According to r2SCAN on r2SCAN+rVV10 geometries, a surface Hf atom (bonded to 6 O, and to C of the adsorbate; 1.2 Å below the adsorbate-free surface's top heavy atom) beside intact adsorbed CO on bare, unpassivated (001) surface of the monoclinic polymorph of HfO2 (adsorbate coverage of 0.95 per nm²) (remark: the surface is metastable, as it has a lower form; a bond of the surface opens) has a ground-state Bader charge of Hf of 2.55 e and a net Bader charge of the core-ionized hafnium atom, core-hole charge included of 2.66 e.